* gaseous NI2, name: nitrogen diiodide: binary-encounter-Bethe (BEB) theory on Hartree-Fock orbitals with an ωB97M-V threshold (remark: this method missed its lab check; its ionization threshold is unsure) peak value of the total electron ionisation cross-section Q$_{ion}$ 11.6 Å²
* gaseous ZrH2, name: zirconium dihydride: binary-encounter-Bethe (BEB) theory on G0W0 levels//ωB97X-D3(BJ) (remark: not checked against measurements) peak value of the total electron ionisation cross-section Q$_{ion}$ 7.71 Å², electron energy at the ionization cross section maximum 52 eV
* gaseous RhCp(CO)(SMe2), name: carbonyl(cyclopentadienyl)(dimethyl sulfide)rhodium: binary-encounter-Bethe (BEB) theory on G0W0 levels//ωB97X-D3(BJ) (remark: not checked against measurements) peak value of the total electron ionisation cross-section Q$_{ion}$ 33.7 Å², electron energy at the ionization cross section maximum 72 eV
* gaseous Si(OMe)3(OAc), name: (acetato)trimethoxysilane: binary-encounter-Bethe (BEB) theory on G0W0 levels//ωB97X-D3(BJ) (remark: this method missed its lab check) peak value of the total electron ionisation cross-section Q$_{ion}$ 24.4 Å²
* gaseous GeHCl2, name: dichlorogermyl radical: binary-encounter-Bethe (BEB) theory on G0W0 levels//ωB97X-D3(BJ) (remark: this method missed its lab check) peak value of the total electron ionisation cross-section Q$_{ion}$ 10.8 Å²
* gaseous SiEt3Cl, name: chlorotriethylsilane: binary-encounter-Bethe (BEB) theory on Hartree-Fock orbitals with an ωB97M-V threshold (remark: this method missed its lab check) peak value of the total electron ionisation cross-section Q$_{ion}$ 22.7 Å²
* gaseous SF4Br, name: bromotetrafluorosulfur: binary-encounter-Bethe (BEB) theory on Hartree-Fock orbitals with an ωB97M-V threshold (remark: this method missed its lab check; a species has a lower, rearranged form) peak value of the total electron ionisation cross-section Q$_{ion}$ 9.36 Å²
* gaseous As(NH2)(OtBu)2, name: aminobis(tert-butoxy)arsine: binary-encounter-Bethe (BEB) theory on G0W0 levels//ωB97X-D3(BJ) (remark: this method missed its lab check) peak value of the total electron ionisation cross-section Q$_{ion}$ 33.6 Å²
* gaseous TeH(NEtMe), name: (ethylmethylamido)hydridotellurium: binary-encounter-Bethe (BEB) theory on Hartree-Fock orbitals with an ωB97M-V threshold (remark: this method missed its lab check) peak value of the total electron ionisation cross-section Q$_{ion}$ 15.6 Å²
* gaseous W(CO)5(NH3), name: amminepentacarbonyltungsten: binary-encounter-Bethe (BEB) theory on G0W0 levels//ωB97X-D3(BJ) (remark: not checked against measurements) peak value of the total electron ionisation cross-section Q$_{ion}$ 25.5 Å², electron energy at the ionization cross section maximum 82 eV
* gaseous SiCl3(hfac), name: trichloro(hexafluoroacetylacetonato)silane: binary-encounter-Bethe (BEB) theory on G0W0 levels//ωB97X-D3(BJ) (remark: this method missed its lab check) peak value of the total electron ionisation cross-section Q$_{ion}$ 29.0 Å²
* gaseous WHF3, name: trifluorohydridotungsten: binary-encounter-Bethe (BEB) theory on G0W0 levels//ωB97X-D3(BJ) (remark: not checked against measurements) peak value of the total electron ionisation cross-section Q$_{ion}$ 8.83 Å², electron energy at the ionization cross section maximum 98 eV
* gaseous As(NMe2)3, name: tris(dimethylamino)arsine: binary-encounter-Bethe (BEB) theory on G0W0 levels//ωB97X-D3(BJ) (remark: this method missed its lab check) peak value of the total electron ionisation cross-section Q$_{ion}$ 30.4 Å²
* gaseous POI2, name: diiodooxophosphorus: binary-encounter-Bethe (BEB) theory on Hartree-Fock orbitals with an ωB97M-V threshold (remark: this method missed its lab check) peak value of the total electron ionisation cross-section Q$_{ion}$ 13.6 Å²
* gaseous MoO2EtCl, name: chloro(ethyl)dioxomolybdenum: binary-encounter-Bethe (BEB) theory on G0W0 levels//ωB97X-D3(BJ) (remark: not checked against measurements) peak value of the total electron ionisation cross-section Q$_{ion}$ 16.4 Å², electron energy at the ionization cross section maximum 80 eV
* gaseous Ir(OAc), name: (acetato)iridium: binary-encounter-Bethe (BEB) theory on G0W0 levels//ωB97X-D3(BJ) (remark: not checked against measurements; a ground state's spin is unsure) peak value of the total electron ionisation cross-section Q$_{ion}$ 16.1 Å², electron energy at the ionization cross section maximum 77 eV